{"compound": "a-Zn25Si9.2Sn7.5O58.3", "method": "r2SCAN meta-GGA", "remark": "a learned potential made the glass", "static dielectric constant": 11.4}
{"compound": "a-Ta22.1Y9O68.8", "method": "r2SCAN+rVV10", "remark": "a learned potential made the glass", "density [g/cm³]": 7.136, "Young's modulus [GPa]": 96.2, "mean coordination of the cations": 6.02, "mean bond length [Å]": 2.082, "formation energy [eV/atom]": -3.26}
{"compound": "a-In21.6Ga10Al8.4O60", "method": "r2SCAN with HSE06's shift", "remark": "a learned potential made the glass", "refractive index at 633 nm": 1.961}
{"compound": "amorphous Co68Fe16P16", "method": "r2SCAN meta-GGA", "remark": "a learned potential made the glass", "density [g/cm³]": 8.066, "mean coordination": 12.3, "mean bond length [Å]": 2.507, "formation energy [eV/atom]": -0.0759}
{"compound": "amorphous tin-tellurium (11 at.% Sn and 89 at.% Te)", "method": "r2SCAN+rVV10", "remark": "a learned potential made the glass", "density [g/cm³]": 5.932, "Young's modulus [GPa]": 22.4, "mean coordination": 2.67, "mean bond length [Å]": 2.934, "formation energy [eV/atom]": 0.0564}
{"compound": "amorphous Si oxynitride with 17% N", "method": "r2SCAN meta-GGA", "remark": "a learned potential made the glass", "static dielectric constant": 4.42}
{"compound": "a-Hf24.2Al13.6O49.2N13.1", "method": "r2SCAN with HSE06's shift", "remark": "a learned potential made the glass", "computed Tauc gap [eV]": 4.23, "refractive index at 633 nm": 2.113}
{"compound": "amorphous La54Y24Al22 oxide", "method": "r2SCAN meta-GGA", "remark": "a learned potential made the glass", "static dielectric constant": 19.9}
{"compound": "a-Sn20.7Zn8.6W5.2O65.5", "method": "r2SCAN with HSE06's shift", "remark": "a learned potential made the glass", "computed Tauc gap [eV]": 3.07, "refractive index at 633 nm": 2.048}
{"compound": "a-Si36.5O44.4N19", "method": "r2SCAN with HSE06's shift", "remark": "a learned potential made the glass", "computed Tauc gap [eV]": 5.15, "refractive index at 633 nm": 1.631}
{"compound": "amorphous As47Se31Te17S5", "method": "r2SCAN+rVV10", "remark": "a learned potential made the glass", "density [g/cm³]": 4.638, "Young's modulus [GPa]": 16.5, "mean coordination": 2.48, "mean bond length [Å]": 2.489, "formation energy [eV/atom]": 0.0231}
{"compound": "a-Ti20Ge9.9Ta3O67.2", "method": "r2SCAN with HSE06's shift", "remark": "a learned potential made the glass", "computed Tauc gap [eV]": 4.19, "refractive index at 633 nm": 2.155}
{"compound": "a-Hf27.9Zr7.1Al2.2O42.1N20.7", "method": "r2SCAN meta-GGA", "remark": "a learned potential made the glass", "static dielectric constant": 24.0}
{"compound": "amorphous germanium-silicon-selenium (50 at.% Ge, 8 at.% Si and 42 at.% Se)", "method": "r2SCAN with HSE06's shift", "remark": "a learned potential made the glass", "refractive index at 1550 nm": 3.774}
{"compound": "amorphous Hf68Ge25Al7 oxide", "method": "r2SCAN+rVV10", "remark": "a learned potential made the glass", "density [g/cm³]": 7.686, "Young's modulus [GPa]": 125, "mean coordination of the cations": 5.76, "mean bond length [Å]": 2.025, "formation energy [eV/atom]": -3.18}
{"compound": "amorphous Ta75Ba25 oxide", "method": "r2SCAN+rVV10", "remark": "a learned potential made the glass", "density [g/cm³]": 7.018, "Young's modulus [GPa]": 65.7, "mean coordination of the cations": 6.23, "mean bond length [Å]": 2.238, "formation energy [eV/atom]": -3.15}
{"compound": "a-IGTO (In:Ga:Sn = 70:17:13)", "method": "r2SCAN meta-GGA", "remark": "a learned potential made the glass", "static dielectric constant": 15.4}
{"compound": "Fe5Ni3B2 metallic glass", "method": "r2SCAN meta-GGA", "remark": "a learned potential made the glass", "density [g/cm³]": 7.704, "mean coordination": 12.1, "mean bond length [Å]": 2.444, "formation energy [eV/atom]": -0.00509}
{"compound": "a-La21.9Ti7.6Mg6.8Y3.6O60.2", "method": "r2SCAN meta-GGA", "remark": "a learned potential made the glass", "static dielectric constant": 23.8}
{"compound": "amorphous germanium-silicon-sulfur (48 at.% Ge, 16 at.% Si and 36 at.% S)", "method": "r2SCAN with HSE06's shift", "remark": "a learned potential made the glass; this method failed a lab check: Tauc gap, between like materials", "computed Tauc gap [eV]": 0.827}
{"compound": "amorphous arsenic-antimony-tellurium-selenium (10 at.% As, 48 at.% Sb, 27 at.% Te and 15 at.% Se)", "method": "r2SCAN with HSE06's shift", "remark": "a learned potential made the glass; this method failed a lab check: Tauc gap, between like materials", "computed Tauc gap [eV]": 0.580}
{"compound": "amorphous Al52Zr41Ta7 oxide", "method": "r2SCAN meta-GGA", "remark": "a learned potential made the glass", "static dielectric constant": 15.9}
{"compound": "amorphous germanium-arsenic-tellurium-sulfur (18 at.% Ge, 41 at.% As, 34.4 at.% Te and 6.6 at.% S)", "method": "HSE06 hybrid DFT", "remark": "a learned potential made the glass", "computed gap without tail states [eV]": 1.47}
{"compound": "amorphous Si81P19 oxide", "method": "r2SCAN+rVV10", "remark": "a learned potential made the glass", "density [g/cm³]": 2.301, "Young's modulus [GPa]": 62.7, "mean coordination of the cations": 4.03, "mean bond length [Å]": 1.610, "formation energy [eV/atom]": -2.81}
{"compound": "a-Si22.2Ca9.3Ba7.4O61.1", "method": "r2SCAN+rVV10", "remark": "a learned potential made the glass", "density [g/cm³]": 3.349, "Young's modulus [GPa]": 63.6, "mean coordination of the cations": 5.23, "mean bond length [Å]": 2.172, "formation energy [eV/atom]": -3.18}
{"compound": "a-Al33.3Zn8.3O58.3", "method": "r2SCAN with HSE06's shift", "remark": "a learned potential made the glass", "computed Tauc gap [eV]": 4.60, "refractive index at 633 nm": 1.695}
{"compound": "amorphous Si80Sr12Ca8 oxide", "method": "r2SCAN meta-GGA", "remark": "a learned potential made the glass", "static dielectric constant": 5.93}
{"compound": "amorphous Si67Ca28Al5 oxide", "method": "r2SCAN with HSE06's shift", "remark": "a learned potential made the glass", "computed Tauc gap [eV]": 6.70, "refractive index at 633 nm": 1.567}
{"compound": "a-Si23.6Al6.1B5.7Sr5.3O38N21.4", "method": "r2SCAN meta-GGA", "remark": "a learned potential made the glass", "static dielectric constant": 7.10}
{"compound": "a-Si19.9Zr8.5Al7.1O58N6.4", "method": "r2SCAN meta-GGA", "remark": "a learned potential made the glass", "static dielectric constant": 7.76}
{"compound": "amorphous antimony-tellurium-sulfur (20 at.% Sb, 52 at.% Te and 28 at.% S)", "method": "r2SCAN+D3", "remark": "a learned potential made the glass", "formation energy [eV/atom]": -0.0190}
{"compound": "a-Hf18.9Sr11.1Zr7O63", "method": "r2SCAN+rVV10", "remark": "a learned potential made the glass", "density [g/cm³]": 6.982, "Young's modulus [GPa]": 96.4, "mean coordination of the cations": 6.30, "mean bond length [Å]": 2.251, "formation energy [eV/atom]": -3.61}